Computed values

## hydroxyl-covered MgO(111) bearing 13.1 bridge-bonded OH per nm², Ti atom (in Cl3Ti; bonded to 3 Cl, and to 3 O of the surface) of the adsorbed product of the step O-H* + TiCl4 → O-TiCl3* + HCl, adsorption density 1.09 nm⁻²
r²SCAN ΔSCF on r²SCAN+rVV10 geometries results
remark: its lab check passed, but had no case like this; its calibration, in a metal, may not carry over; the product may have lower forms; less sure, as electrons probably drifted into a level that the hole pulls down; less sure for a transition metal in a compound
Ti 2p3/2 core ionization energy (relative to the vacuum level of the surface with no adsorbate, calibrated using one experimental peak): 460.41 eV

## rutile SnO₂, calcium interstitial, in the most stable geometry along its diffusion pathway
r2SCAN results
remark: not checked against measurements
lowest eigenvalue of the elastic dipole tensor in charge state +2, with the Fermi level at the VBM (positive for lattice expansion): 11.2 eV
intermediate principal double-force moment of the defect (elastic dipole, positive = expansive), charge +2, Fermi level at the top of the valence band: 18.6 eV
P_max(q = +2, EF = E_VBM), largest eigenvalue of the elastic dipole tensor (positive = expansion): 26.6 eV

## Sc impurity at the bcc Mo Σ7 (321)[1̄11] symmetric tilt GB, 1 solute atom per 0.93 nm²
RPBE results
remark: the same calculation in r2SCAN missed its lab check
energy change on moving the solute from a substitutional site in bulk Mo to the most stable segregation site: -0.73 eV

## surface reaction CHCHCCHCH* + O* ⟶ CHCHCCHC* + OH* on the Rh(100) slab
RPBE//rev-vdW-DF2 results
remark: not checked against measurements
surface reaction energy ΔE, each adsorbate in its own cell: 0.26 eV

## S-substituted polar orthorhombic HfO₂ (Pca2_1) with S on 3.12% of the anion sites, no applied stress or strain, modeled with a Hf₃₂O₆₂S₂ cell
HSE06 on r²SCAN+rVV10 geometries results
remark: not checked against measurements
theoretical energy band gap (counting any defect levels): 4.18 eV

## β-Si₃N₄, phosphorus replacing silicon paired with germanium replacing silicon, net spin moment: 0 μB for charge +1, 1 μB for charge 0
HISS results
remark: one charge is never the lowest (negative U); such values missed their lab check
vertical emission energy for radiative capture of an electron by the defect in charge state +1: 0.17 eV
vertical absorption energy for exciting an electron from the defect at charge 0 to the conduction band: 3.07 eV
Eem for hole capture at q = 0 (vertical, if radiative): 3.56 eV
vertical photoionisation energy for hole release from charge state +1: 6.46 eV

## H_i near the a-Al₂O₃/1L-WSe₂ interface, 0.4 Å inside 1L WSe₂ from interface #2, 1 O neighbours at charge +1, 1 Al neighbours at charge -1
HSE06+D3(BJ) results
remark: one site in one model; a charge may be bound only by the small cell; this method missed its lab check
one third of the trace of the 183W hyperfine tensor A, atom with the most spin, charge state 0: 35.5 MHz

## anatase TiO₂ (I4₁/amd, No. 141), chromium replacing titanium, charge +2, spin 1, about Cs symmetry, nucleus: O with 1 Cr at 1.87 Å and 2 Ti at 2.00 to 2.01 Å, 1.87 Å from the atom with the most spin, mean of 2 alike
HSE06 results
remark: a lower, rearranged state exists; the ground state is unsure
site-projected net spin of p character (PAW sphere): 0.057 electrons